First-principles data

| Crystal | Symmetry | Case | Theory | EA [eV] | measured |
|---|---|---|---|---|---|
| BiSbSe₃ | - | nanosheet | SCAN | 5.12 | - |
| chalcopyrite zinc tin arsenide | #122 | (110) slab, 6.2 Å film | hybrid DFT (HSE06) | 4.79 | - |
| tetragonal silver pertechnetate | #88 | (001) slab, 5.5 Å film | DFT (PBE) | 5.60 | - |
| magnesium titanate | - | (0001) surface slab, about 9 Å thick, with Si for the outermost Ti | hybrid DFT (HSE06) | 3.27 | - |
| orthorhombic ZnSn₂O₅ | #63 | (001) slab, 10.4 Å film | PBEsol+U | 5.96 | - |
| monoclinic lithium zirconate | #15 | (010) slab, 9.1 Å film | DFT (PBE) | 2.40 | - |
| trigonal PtSeTe | #156 | (112̄0) slab, 3.9 Å film | DFT (PBEsol) | 4.13 | - |
| orthorhombic cesium telluride | #62 | (001) slab, 22.8 Å film | DFT (PBEsol) | 1.37 | Cs2Te (Pnma): electron affinity 0.2 eV (p-type) |
| Cd2Hg2ZnS5 | Imm2 | (100) surface, 6.1 Å film | DFT (PBEsol) | 4.43 | - |
| ε-gallium selenide | - | nanosheet, 4 layers | LDA+SOC | 4.47 | GaSe (phase not stated): electron affinity 3.35 eV |
| rhombohedral SnGe | #166 | (112̄0) slab, 4.3 Å film, hydrogen-capped | DFT (PBE) | 3.16 | - |
| thallium(I) oxide | - | N dopant on an O site (NO) in a sheet, 1 in 12 | DFT (PBEsol) | 4.53 | - |